Simulation summary

## gas-phase ligand exchange NbH3Cp2 + SiH2Cl2 → NbH2Cp2Cl + SiH3Cl
ωB97X-D3(BJ) results
length of the reacting Nb–H bond in the first reactant: 1.74 angstrom
MBO of the reacting Nb–H bond in reactant 1: 0.85
Hirshfeld charge of Nb in the first reactant: 0.41 e
r(Si-Cl) for the reacting bond of reactant 2: 2.04 angstrom
Mayer bond order in reactant 2 of the Si–Cl bond involved in the reaction: 1.18
Hirshfeld charge of the silicon atom in the second reactant: 0.35 e